crystal & space group & case & functional & remark & hole mass (harmonic mean over directions) [m_e] \\
\hline
monoclinic Cu$_{2}$CdSiSe$_{3}$Te & No. 8 & - & DFT-r2SCAN & - & 0.269 \\
orthorhombic Na$_{3}$AuCo$_{4}$O$_{8}$ & No. 44 & - & DFT-PBEsol & doubtful & 4.243 \\
tetragonal GaAl$_{4}$N$_{5}$ & No. 82 & - & TASK & doubtful & 0.679 \\
Rb2SnBr2Cl4 & I4/mmm & - & DFT-HSE06 & doubtful & 1.444 \\
GaF3 & R-3m & - & DFT-HSE06 & doubtful & 2.395 \\
rhombohedral Cu$_{3}$AgGe$_{4}$P$_{4}$S$_{4}$ & No. 160 & - & DFT-HSE06 & - & 0.289 \\
monoclinic Sn$_{2}$PtS$_{4}$Se$_{2}$ & No. 8 & - & r2SCAN+D3(BJ) & doubtful & 0.673 \\
Ba2CPNBr2 & Cm & - & GLLB-SC & - & 2.221 \\
monoclinic ThSe$_{2}$Cl$_{2}$ & No. 12 & two-dimensional crystal, 3 monolayers & r2SCAN+D3(BJ) & - & 2.940 \\
RbHgTlCl6 & P312 & - & OFR2 & doubtful & 4.112 \\
orthorhombic Rb$_{2}$GeClBr$_{3}$ & No. 71 & - & rSCAN & - & 0.173 \\
Ba2CaGeTe4 & P2/m & - & DFT-r2SCAN & - & 0.499 \\
rhombohedral HfTeHI & No. 160 & - & TASK & - & 0.605 \\
rhombohedral ZnInPS & No. 160 & - & r2SCAN+D3(BJ) & - & 0.256 \\
trigonal Pb$_{6}$STe$_{5}$ & No. 164 & - & DFT-r2SCAN & - & 0.141 \\
Sr3Ga2P4 & C2/c & - & r2SCAN+D3(BJ) & - & 0.357 \\